{"formula": "Zr2SiAsPo2", "sg": "P-4m2", "xc": "Ziman's formula (on r2SCAN's electron-phonon coupling, with PBEsol's spin-orbit correction)", "r2SCAN phonon-limited temperature coefficient of resistivity α at 300 K with any correction for spin-orbit coupling [% per K]": 0.377}
{"formula": "orthorhombic Sr2PtGa", "sg": "Amm2, no. 38", "case": "spin-orbit: if heavy", "xc": "Ziman's formula (on r2SCAN's electron-phonon coupling, with PBEsol's spin-orbit correction)", "r2SCAN phonon-limited temperature coefficient of resistivity α at 300 K with any correction for spin-orbit coupling [% per K]": 0.344}
{"formula": "trigonal NaZr3Te6", "sg": "P-3m1, no. 164", "xc": "Ziman's formula (on r2SCAN's electron-phonon coupling, with PBEsol's spin-orbit correction)", "r2SCAN phonon-limited temperature coefficient of resistivity α at 300 K with any correction for spin-orbit coupling [% per K]": 0.342}
{"formula": "tetragonal Hf2MoIn", "sg": "P4/mmm, no. 123", "xc": "Ziman's formula (on r2SCAN's electron-phonon coupling, with PBEsol's spin-orbit correction)", "r2SCAN phonon-limited temperature coefficient of resistivity α at 300 K with any correction for spin-orbit coupling [% per K]": 0.354}
{"formula": "trigonal Hf3C2N", "sg": "P-3m1, no. 164", "case": "spin-orbit: if heavy", "xc": "Ziman's formula (on r2SCAN's electron-phonon coupling, with PBEsol's spin-orbit correction)", "r2SCAN phonon-limited temperature coefficient of resistivity α at 300 K with any correction for spin-orbit coupling [% per K]": 0.480}
{"formula": "RuPtBe2", "sg": "Fm-3m", "xc": "Ziman's formula (on r2SCAN's electron-phonon coupling, with PBEsol's spin-orbit correction)", "r2SCAN phonon-limited temperature coefficient of resistivity α at 300 K with any correction for spin-orbit coupling [% per K]": 0.393}
{"formula": "tetragonal ScPtCu2", "sg": "I4/mmm, no. 139", "case": "spin-orbit: if heavy", "xc": "Ziman's formula (on r2SCAN's electron-phonon coupling, with PBEsol's spin-orbit correction)", "r2SCAN phonon-limited temperature coefficient of resistivity α at 300 K with any correction for spin-orbit coupling [% per K]": 0.361}
{"formula": "B2 OsSi", "xc": "Ziman's formula (on r2SCAN's electron-phonon coupling, with PBEsol's spin-orbit correction)", "r2SCAN phonon-limited temperature coefficient of resistivity α at 300 K with any correction for spin-orbit coupling [% per K]": 0.372}
{"formula": "orthorhombic TiWB2", "sg": "Amm2, no. 38", "xc": "Ziman's formula (on r2SCAN's electron-phonon coupling, with PBEsol's spin-orbit correction)", "r2SCAN phonon-limited temperature coefficient of resistivity α at 300 K with any correction for spin-orbit coupling [% per K]": 0.460}
{"formula": "Si3Te4", "sg": "R-3m", "xc": "Ziman's formula (on r2SCAN's electron-phonon coupling, with PBEsol's spin-orbit correction)", "r2SCAN phonon-limited temperature coefficient of resistivity α at 300 K with any correction for spin-orbit coupling [% per K]": 0.354}
{"formula": "tetragonal Ti2ReB2", "sg": "P4/mbm, no. 127", "xc": "Ziman's formula (on r2SCAN's electron-phonon coupling, with PBEsol's spin-orbit correction)", "r2SCAN phonon-limited temperature coefficient of resistivity α at 300 K with any correction for spin-orbit coupling [% per K]": 0.468}
{"formula": "orthorhombic LuPt", "sg": "Pnma, no. 62", "xc": "Ziman's formula (on r2SCAN's electron-phonon coupling, with PBEsol's spin-orbit correction)", "r2SCAN phonon-limited temperature coefficient of resistivity α at 300 K with any correction for spin-orbit coupling [% per K]": 0.343}
{"formula": "tetragonal TaW2", "sg": "I4/mmm, no. 139", "case": "spin-orbit: if heavy", "xc": "Ziman's formula (on r2SCAN's electron-phonon coupling, with PBEsol's spin-orbit correction)", "r2SCAN phonon-limited temperature coefficient of resistivity α at 300 K with any correction for spin-orbit coupling [% per K]": 0.367}
{"formula": "monoclinic ordered Zr0.5Ti0.5Te2", "sg": "P2/m, no. 10", "xc": "Ziman's formula (on r2SCAN's electron-phonon coupling, with PBEsol's spin-orbit correction)", "r2SCAN phonon-limited temperature coefficient of resistivity α at 300 K with any correction for spin-orbit coupling [% per K]": 0.346}
{"formula": "orthorhombic BiSc3Te2", "sg": "Immm, no. 71", "xc": "Ziman's formula (on r2SCAN's electron-phonon coupling, with PBEsol's spin-orbit correction)", "r2SCAN phonon-limited temperature coefficient of resistivity α at 300 K with any correction for spin-orbit coupling [% per K]": 0.352}
{"formula": "tetragonal CuAu2SbTe4", "sg": "I-42m, no. 121", "xc": "Ziman's formula (on r2SCAN's electron-phonon coupling, with PBEsol's spin-orbit correction)", "r2SCAN phonon-limited temperature coefficient of resistivity α at 300 K with any correction for spin-orbit coupling [% per K]": 0.340}
{"formula": "LiPt7", "sg": "Fm-3m", "xc": "Ziman's formula (on r2SCAN's electron-phonon coupling, with PBEsol's spin-orbit correction)", "r2SCAN phonon-limited temperature coefficient of resistivity α at 300 K with any correction for spin-orbit coupling [% per K]": 0.349}
{"formula": "tetragonal TiTa4W3", "sg": "P4/mmm, no. 123", "case": "spin-orbit: if heavy", "xc": "Ziman's formula (on r2SCAN's electron-phonon coupling, with PBEsol's spin-orbit correction)", "r2SCAN phonon-limited temperature coefficient of resistivity α at 300 K with any correction for spin-orbit coupling [% per K]": 0.358}
{"formula": "trigonal Ba2PdSn6", "sg": "P-3m1, no. 164", "xc": "Ziman's formula (on r2SCAN's electron-phonon coupling, with PBEsol's spin-orbit correction)", "r2SCAN phonon-limited temperature coefficient of resistivity α at 300 K with any correction for spin-orbit coupling [% per K]": 0.340}
{"formula": "YPtSn", "sg": "Pnma", "xc": "Ziman's formula (on r2SCAN's electron-phonon coupling, with PBEsol's spin-orbit correction)", "r2SCAN phonon-limited temperature coefficient of resistivity α at 300 K with any correction for spin-orbit coupling [% per K]": 0.347}
{"formula": "tetragonal PaPd12In3", "sg": "P4/mmm, no. 123", "xc": "Ziman's formula (on r2SCAN's electron-phonon coupling, with PBEsol's spin-orbit correction)", "r2SCAN phonon-limited temperature coefficient of resistivity α at 300 K with any correction for spin-orbit coupling [% per K]": 0.350}
{"formula": "rhombohedral Sc3MgAu4", "sg": "R-3m, no. 166", "xc": "Ziman's formula (on r2SCAN's electron-phonon coupling, with PBEsol's spin-orbit correction)", "r2SCAN phonon-limited temperature coefficient of resistivity α at 300 K with any correction for spin-orbit coupling [% per K]": 0.341}
{"formula": "tetragonal AuPb3", "sg": "I-42m, no. 121", "xc": "Ziman's formula (on r2SCAN's electron-phonon coupling, with PBEsol's spin-orbit correction)", "r2SCAN phonon-limited temperature coefficient of resistivity α at 300 K with any correction for spin-orbit coupling [% per K]": 0.336}
{"formula": "TaSiAs", "sg": "P4/nmm", "xc": "Ziman's formula (on r2SCAN's electron-phonon coupling, with PBEsol's spin-orbit correction)", "r2SCAN phonon-limited temperature coefficient of resistivity α at 300 K with any correction for spin-orbit coupling [% per K]": 0.378}